Formula	Space group	System	Functional	Result
Y3Se4	C2/m	(001) surface, ending in Se over Y	r2SCAN+rVV10	surface energy 0.6 J m-2
anti-Th3P4-type Bi3La4(100) surface	-	top layer half a plane of La, then 2 Bi	r2SCAN+rVV10	work function φ 3.2 eV